DFT results

Within r2SCANh, ordered Hg₀.₅Zn₀.₅SiAs₁.₅P₀.₅ in Pc, #7 is found to have a calculated direct band gap of 1.51 eV, a calculated SOC-corrected band gap of 1.46 eV, a density ρ of 5.47 g/cc and an energy relative to the most stable decomposition products of 42 meV/atom.

Within DFT-HSE06, AgNbMo₂Te₆ in P6₃/mcm, #193 is found to have a calculated direct band gap of 0.94 eV.

Within r2SCAN+rVV10, RbCuSe₄ in P2₁2₁2₁, #19 is found to have a calculated direct band gap of 1.20 eV.

BeGeTeO₆ in P4₂nm, #102 was studied in DFT-r2SCAN, where its calculated direct band gap equals 2.37 eV.

Within DFT-HSE06, Ge₃P₅ in C2/m, #12 is found to have a calculated direct band gap of 1.24 eV and a density ρ of 2.89 g/cc.

CuGaSi₂As₄ in I4̄, #82 was studied in DFT-HSE06, where its calculated direct band gap equals 1.32 eV.

Be₂Ga₄Sn₂SiO₁₄ in P2₁, #4 was studied in DFT-HSE06, where its calculated direct band gap equals 4.67 eV, its density ρ equals 5.53 g/cc and its energy relative to the most stable decomposition products equals 83 meV/atom.

CrZrV₂O₆ in R3, #146 was studied in DFT-HSE06, where its calculated direct band gap equals 1.15 eV.